DFT results

With harmonic transition-state theory on rev-vdW-DF2, we obtain for the reaction Rh(C2H4)2(acac)* → Rh(C2H4)2* + acac* on Rh(111) precovered with 10.2 O per nm² (1.57 nm² cell, acac: acetylacetonate) (remark: this method missed its lab check on clean surfaces' barriers; includes a transfer of charge that depends on the cell, and is probably overstated; may be too fast, as any rise to the separated fragments isn't counted) a log10 of the forward rate constant in s⁻¹ (200 °C) of -3.9, a log10 of the forward rate constant in s⁻¹ (300 °C) of -0.8 and a log10 of the forward rate constant in s⁻¹ (400 °C) of 1.4.
With HSE06-D3(BJ)//r²SCAN+rVV10, we obtain for the etch step CH2F2(g) → CH2F (on 1 Ge) + F (on 1 Si) (CH2F2 breaking its C-F bond) on clean Si0.5Ge0.5(100)-p(2×2) with buckled dimers (A_cell = 1.22 nm²) (remark: not checked against measurements; one random arrangement of the alloy) an adsorption energy before reaction (negative if bound) of -0.26 eV and a reaction energy (from the separated reactants to the product) of -2.36 eV.
Calculations on adsorbed AlCl3 → adsorbed AlCl2 + adsorbed Cl on η2-CuAl(001) with Al/Cu termination, lattice axes labelled so that b < c < a with r²SCAN+rVV10//rev-vdW-DF2 (remark: this method puts whole depositions too far uphill) yield a reaction energy (each species adsorbed separately) of 0.25 eV.
With HSE, we obtain for N on Si's site next to Se on Si's site in diamond cubic Si (space group Fd-3m) (charge 0, spin 1/2, about C3v symmetry, nucleus: Si with 4 Si at 2.36 Å, 4.45 Å from the atom with the most spin, mean of 3 alike) (remark: the cell is far too small for this state; sensitive to the k-mesh) a net spin on the atom (in its Voronoi cell) of 0.002 electrons and a net s spin on the atom (in its PAW sphere) of 0.002 electrons.
With r²SCAN, we obtain for the (v_Te + N_Te) complex in TeZn (charge +1, Cs symmetry, atom: the defect's N, with 4 Zn as neighbours) (remark: the structure may be metastable in r2SCAN; further local modes may be missing) a single-atom (Einstein) wavenumber (stiffest axis, with all other atoms held) of 547 cm-1, a single-atom (Einstein) wavenumber (middle axis, with all other atoms held) of 498 cm-1 and a single-atom (Einstein) wavenumber (softest axis, with all other atoms held) of 456 cm-1.
Calculations on the reaction Ru(chd)(CO)3* + O* → Ru(cyclo[CH2CHCHCHCHCH])(CO)3* + OH* on Ru(10-15) precovered with 5.9 O per nm² (1.69 nm² cell, chd: 1,3-cyclohexadiene) with optB88-vdW//rev-vdW-DF2 (remark: the same calculation in rev-vdW-DF2 missed its lab check on clean surfaces' barriers; the layer rearranges into a higher form than its reference, and a lower one may exist; the search may have missed a lower arrangement of the layer; it binds differently on the clean surface; the clean surface's cell may differ in width) yield an energy of the transition state less that on the clean surface, both relative to the gas of 2.00 eV.
Calculations on atomic H adsorbed on Al-terminated NiAl(100) with rev-vdW-DF2 (remark: this method missed its lab check) yield a formation energy (against H2(g)) of -0.52 eV.
Calculations on an Al atom (bonded to 3 O at 1.86 to 1.90 Å and 1 Zr at 3.03 Å; 1.7 Å from the defect's centre; 1.7 Å into the amorphous Al2O3 from the interface) at an O vacancy (charge -1; spin moment 1 μB; 0.1 Å into the amorphous Al2O3 from the interface) in a stack of a-ZrO2/a-Al2O3 stack with PBEsol ΔSCF on HSE06 geometries (remark: atoms' shifts narrowly missed their lab check; one small model of the interface; the frozen core made Al's shifts 12% off in test molecules) yield an initial-state part of the Al 2p shift (relative to the same atom without the defect) of -0.65 eV and a final-state (screening) part of the Al 2p shift (relative to the same atom without the defect) of -0.73 eV.